Calculated properties

formula	symmetry	system	functional	remark	result
CsCl-type rhodium aluminide	-	-1% biaxial strain in the (111) plane	PBEsol	without LO-TO splitting	highest-frequency Γ mode without LO–TO splitting 305 cm^-1
ordered In0.5Ga0.25Al0.25Sb	#38	-	LDA	-	Voigt–Reuss–Hill shear modulus 26.33 GPa; VRH-averaged elastic modulus E 67.26 GPa; Poisson's ratio from the Hill-averaged bulk and shear moduli 0.277; empirically estimated Vickers hardness 3.975 GPa; polycrystalline P-wave velocity 3.950 km/s; isotropic aggregate V_S 2.192 km/s
NiRh2ScB	#123	-1.5% biaxial strain in the (110) plane	r2SCAN	-	strain perpendicular to the (110) plane 1.298 %
strontium carbonate	#155	-	HSE06	-	theoretical smallest valence-to-conduction band gap at the same k-point 6.549 eV